First-principles data

- Ta$_2$NbSi$_6$ (C222): WC (remark: doubtful: it includes the strain energy of another functional's geometry) energy of mixing from TaSi2 and NbSi2 in the P6222 structure -1.170 meV/atom